DFT results

| Compound | System | Theory | Remark | Total electron-impact ionization cross section at 10 eV [Å²] | Total electron-impact ionization cross section at 12 eV [Å²] | Total electron-impact ionization cross section at 15 eV [Å²] | Total electron-impact ionization cross section at 20 eV [Å²] | Total electron-impact ionization cross section at 30 eV [Å²] | Total electron-impact ionization cross section at 50 eV [Å²] |
|---|---|---|---|---|---|---|---|---|---|
| gaseous Zn(OAc) | name: (acetato)zinc | binary-encounter-Bethe (BEB) theory on Hartree-Fock orbitals with an ωB97M-V threshold | not checked against measurements | 0.258 | 0.523 | 1.19 | 2.84 | 5.71 | 8.47 |
| gaseous GeMeF | name: fluoro(methyl)germanium | binary-encounter-Bethe (BEB) theory on Hartree-Fock orbitals with an ωB97M-V threshold | not checked against measurements | 0.136 | 0.528 | 1.07 | 2.54 | 4.78 | 6.62 |
| gaseous InF(OH) | name: fluoro(hydroxo)indium | binary-encounter-Bethe (BEB) theory on Hartree-Fock orbitals with an ωB97M-V threshold | not checked against measurements | 0.0533 | 0.219 | 0.588 | 1.71 | 3.46 | 5.45 |
| gaseous AsH2(OtBu) | name: (tert-butoxy)arsine | binary-encounter-Bethe (BEB) theory on Hartree-Fock orbitals with an ωB97M-V threshold | not checked against measurements | 0.0586 | 0.478 | 1.79 | 5.28 | 10.6 | 15.1 |
| gaseous Te(OH)2 | name: dihydroxotellurium | binary-encounter-Bethe (BEB) theory on Hartree-Fock orbitals with an ωB97M-V threshold | not checked against measurements | 0.364 | 0.879 | 1.69 | 3.31 | 5.67 | 7.57 |
| gaseous MoMe6 | name: hexamethylmolybdenum | binary-encounter-Bethe (BEB) theory on Hartree-Fock orbitals with an ωB97M-V threshold | not checked against measurements; Hartree-Fock's electronic state may differ from DFT's | 0.224 | 0.949 | 3.08 | 8.62 | 16.2 | 22.3 |
| gaseous RuClBr3 | name: tribromochlororuthenium | binary-encounter-Bethe (BEB) theory on Hartree-Fock orbitals with an ωB97M-V threshold | not checked against measurements; Hartree-Fock's electronic state may differ from DFT's | 0.174 | 0.831 | 3.16 | 7.82 | 13.6 | 18.0 |
| gaseous AsH2(SiH3) | name: (silyl)arsine | binary-encounter-Bethe (BEB) theory on Hartree-Fock orbitals with an ωB97M-V threshold | not checked against measurements | 0.0647 | 0.552 | 1.94 | 4.39 | 7.43 | 9.19 |
| gaseous IrClBr3 | name: tribromochloroiridium | binary-encounter-Bethe (BEB) theory on Hartree-Fock orbitals with an ωB97M-V threshold | not checked against measurements; its ionization threshold is unsure; Hartree-Fock's electronic state may differ from DFT's; a ground state's spin is unsure | 0.0998 | 0.580 | 2.91 | 7.56 | 13.5 | 18.0 |
| gaseous SnCl(OH)2 | name: chlorodihydroxotin | binary-encounter-Bethe (BEB) theory on Hartree-Fock orbitals with an ωB97M-V threshold | not checked against measurements | 0.0629 | 0.244 | 1.06 | 3.19 | 6.32 | 9.00 |
| gaseous MgH2 | name: magnesium dihydride | binary-encounter-Bethe (BEB) theory on Hartree-Fock orbitals with an ωB97M-V threshold | not checked against measurements | 0.0367 | 0.572 | 1.66 | 2.92 | 4.05 | 4.39 |
| gaseous GeCl2(NCMe) | name: (acetonitrile)dichlorogermanium | binary-encounter-Bethe (BEB) theory on Hartree-Fock orbitals with an ωB97M-V threshold | not checked against measurements | 0.165 | 0.747 | 2.76 | 6.34 | 11.4 | 15.3 |
| gaseous GeMe3(vinyl) | name: trimethyl(vinyl)germane | binary-encounter-Bethe (BEB) theory on Hartree-Fock orbitals with an ωB97M-V threshold | not checked against measurements | 0.0666 | 0.631 | 2.15 | 6.08 | 11.7 | 16.2 |
| gaseous RuCpH(CO)2 | name: dicarbonyl(cyclopentadienyl)hydridoruthenium | binary-encounter-Bethe (BEB) theory on Hartree-Fock orbitals with an ωB97M-V threshold | not checked against measurements; Hartree-Fock's electronic state may differ from DFT's | 0.338 | 1.10 | 2.77 | 6.44 | 12.8 | 18.6 |
| gaseous GaMe2(OSiMe3) | name: dimethyl(trimethylsiloxo)gallium | binary-encounter-Bethe (BEB) theory on Hartree-Fock orbitals with an ωB97M-V threshold | not checked against measurements | 0.0594 | 0.508 | 1.98 | 7.06 | 14.2 | 20.3 |
| gaseous V(SH)4 | name: tetrakis(sulfanyl)vanadium | binary-encounter-Bethe (BEB) theory on Hartree-Fock orbitals with an ωB97M-V threshold | not checked against measurements; its ionization threshold is unsure; Hartree-Fock's electronic state may differ from DFT's | 0.303 | 1.12 | 3.73 | 8.34 | 14.0 | 18.0 |
| gaseous PH2(NEt2) | name: (diethylamino)phosphine | binary-encounter-Bethe (BEB) theory on Hartree-Fock orbitals with an ωB97M-V threshold | not checked against measurements | 0.340 | 1.04 | 2.45 | 6.10 | 11.6 | 16.2 |
| gaseous Si(OMe)2 | name: dimethoxosilicon | binary-encounter-Bethe (BEB) theory on Hartree-Fock orbitals with an ωB97M-V threshold | not checked against measurements | 0.150 | 0.553 | 1.52 | 3.65 | 7.25 | 10.4 |
| gaseous MoO2S | name: dioxosulfidomolybdenum | binary-encounter-Bethe (BEB) theory on Hartree-Fock orbitals with an ωB97M-V threshold | not checked against measurements; Hartree-Fock's electronic state may differ from DFT's | 0.0281 | 0.474 | 1.56 | 3.76 | 6.82 | 9.35 |
| gaseous CH2=CMeCOOMe | name: methyl methacrylate | binary-encounter-Bethe (BEB) theory on Hartree-Fock orbitals with an ωB97M-V threshold | not checked against measurements | 0.0103 | 0.295 | 1.07 | 3.60 | 8.07 | 12.3 |
| gaseous Mg(OH)(OMe) | name: hydroxo(methoxo)magnesium | binary-encounter-Bethe (BEB) theory on Hartree-Fock orbitals with an ωB97M-V threshold | not checked against measurements | 0.0627 | 0.498 | 1.44 | 3.29 | 6.04 | 8.43 |
| gaseous Se(OH)(OMe) | name: hydroxo(methoxo)selenium | binary-encounter-Bethe (BEB) theory on Hartree-Fock orbitals with an ωB97M-V threshold | not checked against measurements | 0.221 | 0.632 | 1.43 | 3.25 | 6.22 | 8.86 |
| gaseous Zn(OtBu) | name: (tert-butoxo)zinc | binary-encounter-Bethe (BEB) theory on Hartree-Fock orbitals with an ωB97M-V threshold | not checked against measurements | 0.252 | 0.682 | 1.89 | 4.98 | 9.65 | 13.8 |
| gaseous SbClBr | name: bromochloroantimony | binary-encounter-Bethe (BEB) theory on Hartree-Fock orbitals with an ωB97M-V threshold | not checked against measurements | 0.265 | 0.755 | 2.59 | 5.58 | 9.09 | 11.4 |
| gaseous Ge(OH)(acac) | name: (acetylacetonato)(hydroxo)germanium | binary-encounter-Bethe (BEB) theory on Hartree-Fock orbitals with an ωB97M-V threshold | not checked against measurements | 0.263 | 0.915 | 2.19 | 5.63 | 11.4 | 16.6 |
| gaseous AlBrI2 | name: bromodiiodoaluminium | binary-encounter-Bethe (BEB) theory on Hartree-Fock orbitals with an ωB97M-V threshold | not checked against measurements | 0.0303 | 1.07 | 4.22 | 8.78 | 13.7 | 16.5 |
| gaseous GaMe2(iBu) | name: isobutyldimethylgallium | binary-encounter-Bethe (BEB) theory on Hartree-Fock orbitals with an ωB97M-V threshold | not checked against measurements | 0.154 | 0.675 | 2.24 | 6.78 | 13.2 | 18.6 |
| gaseous Be(OH) | name: hydroxoberyllium | binary-encounter-Bethe (BEB) theory on Hartree-Fock orbitals with an ωB97M-V threshold | not checked against measurements | 0.294 | 0.600 | 1.04 | 1.84 | 2.91 | 3.68 |
| gaseous acac | name: the neutral radical of the acetylacetonato ligand | binary-encounter-Bethe (BEB) theory on Hartree-Fock orbitals with an ωB97M-V threshold | not checked against measurements | 0.0102 | 0.116 | 0.760 | 3.02 | 7.27 | 11.4 |
| gaseous TeH(vinyl) | name: hydrido(vinyl)tellurium | binary-encounter-Bethe (BEB) theory on Hartree-Fock orbitals with an ωB97M-V threshold | not checked against measurements | 0.553 | 1.37 | 2.97 | 5.32 | 8.34 | 10.3 |
| gaseous Ca(OH)2 | name: dihydroxocalcium | binary-encounter-Bethe (BEB) theory on Hartree-Fock orbitals with an ωB97M-V threshold | not checked against measurements | 0.0370 | 0.510 | 1.50 | 3.08 | 5.13 | 6.84 |
| gaseous Se(vinyl)Cl | name: chloro(vinyl)selenium | binary-encounter-Bethe (BEB) theory on Hartree-Fock orbitals with an ωB97M-V threshold | not checked against measurements | 0.322 | 0.810 | 2.23 | 4.92 | 8.56 | 11.4 |